## CdZn₅Te₆ (P4̄m2), Ga substitutional on Zn (site 3 of 3), site fraction 1/10
PET-OMAD-S (machine-learned potential) results
substitutional energy: 0.71 eV